compound & symmetry & theory & formation energy from the elements [eV per atom] & expt. \\
\hline
AlSb & P42/mnm & r2SCAN+rVV10 & -0.2 & AlSb (F-43m): formation enthalpy = -0.261 eV/atom (298 K) \\